Computed values

DFT-HSE06 run on Eu3Mg4Y (P4/mmm) finished: formation energy per atom = -0.09 eV atom⁻¹
DFT-HSE06 run on triclinic Y2Ag2MgGa2 (P1), atomic ordering with P1 symmetry (remark: doubtful: it includes the strain energy of another functional's geometry) finished: formation energy per atom = -0.40 eV atom⁻¹
DFT-PBEsol run on rhombohedral Ti2Nb2Ge3 (R-3m) finished: formation energy per atom = -0.28 eV atom⁻¹
DFT-r2SCAN run on tetragonal Zr2Pd2InBi (I-42d) finished: formation energy per atom = -0.71 eV atom⁻¹
DFT-HSE06 run on monoclinic Li4Ge2S5O (Cm) finished: formation energy per atom = -1.06 eV atom⁻¹
DFT (LDA) run on SnPtS3Se (Pm) (remark: doubtful: it includes the strain energy of another functional's geometry) finished: formation energy per atom = -0.50 eV atom⁻¹
optB88-vdW run on cubic MgZrCo2 (Fm-3m) (remark: doubtful: it includes the strain energy of another functional's geometry) finished: formation energy per atom = -0.26 eV atom⁻¹
PBEsol+D3 run on KAgF2 (Pmma) finished: formation energy per atom = -1.73 eV atom⁻¹
DFT-HSE06 run on La2Cu2O5 (P42/m) finished: formation energy per atom = -2.11 eV atom⁻¹
revTPSS run on rhombohedral KBiTi2O6 (R3) (remark: doubtful: it includes the strain energy of another functional's geometry) finished: formation energy per atom = -2.41 eV atom⁻¹
AM05 run on Y4H11F (Cm) (remark: doubtful: it includes the strain energy of another functional's geometry) finished: formation energy per atom = -0.87 eV atom⁻¹
AM05 run on tetragonal Co2AgCu3 (P4/mmm) (remark: doubtful: it includes the strain energy of another functional's geometry) finished: formation energy per atom = 0.22 eV atom⁻¹
DFT-HSE06 run on trigonal Lu3Cu3SeS5 (P31m) finished: formation energy per atom = -1.54 eV atom⁻¹
DFT-r2SCAN run on orthorhombic FeSnPb (Ima2) (remark: doubtful: it includes the strain energy of another functional's geometry) finished: formation energy per atom = 0.27 eV atom⁻¹
DFT-PBEsol run on trigonal Ti4Si2CN (P-3m1) finished: formation energy per atom = -1.14 eV atom⁻¹
r²SCAN+rVV10 run on monoclinic Pb2H2Cl4 (P21/c) finished: formation energy per atom = -0.70 eV atom⁻¹
DFT-r2SCAN run on rhombohedral Hf3VC3N (R3m) (remark: doubtful) finished: formation energy per atom = -1.19 eV atom⁻¹
vdW-DF run on tetragonal ScHgIn2 (P4/mmm) (remark: doubtful: it includes the strain energy of another functional's geometry) finished: formation energy per atom = -0.26 eV atom⁻¹
DFT-PBEsol run on CsRbLiSb (P21/m) finished: formation energy per atom = -0.47 eV atom⁻¹
MACE-MPA-0 (machine-learned potential) run on tetragonal Ta4Mn (I4/m) finished: formation energy per atom = -0.07 eV atom⁻¹
N12 run on hexagonal EuHg2 (P6/mmm) (remark: doubtful: it includes the strain energy of another functional's geometry) finished: formation energy per atom = -0.42 eV atom⁻¹
BEEF-vdW run on IrCo4Ni2 (R3m) (remark: doubtful: it includes the strain energy of another functional's geometry) finished: formation energy per atom = 0.06 eV atom⁻¹
DFT-HSE06 run on orthorhombic Rb3TaSe3Te (Cmc21) finished: formation energy per atom = -1.17 eV atom⁻¹
AM05 run on cubic TeSe (F-43m) finished: formation energy per atom = 0.46 eV atom⁻¹
revTPSS run on tetragonal CoNiAl2 (I4/mmm) finished: formation energy per atom = -0.60 eV atom⁻¹
rVV10 run on TiSn3SSe7 (P3m1) finished: formation energy per atom = -0.49 eV atom⁻¹
PET-OMAD-S+D3(BJ) (machine-learned potential) run on monoclinic Hf4SnS10 (C2/m) finished: formation energy per atom = -1.47 eV atom⁻¹
DFT (LDA) run on trigonal BaSbAsO6 (P-31m) (remark: doubtful: it includes the strain energy of another functional's geometry) finished: formation energy per atom = -1.99 eV atom⁻¹
DFT (LDA) run on rhombohedral HgPbSeTe (R3m) finished: formation energy per atom = -0.12 eV atom⁻¹
DFT-PBEsol run on monoclinic In2Al2SeS3 (C2/m), 60% unlike-species pairs, C2/m ordering finished: formation energy per atom = -0.74 eV atom⁻¹
LAK run on tetragonal WCrO6 (P4/nmm) (remark: doubtful: it includes the strain energy of another functional's geometry) finished: formation energy per atom = -1.81 eV atom⁻¹
vdW-DF-cx run on tetragonal Sr4PBiSe (I4mm) finished: formation energy per atom = -1.18 eV atom⁻¹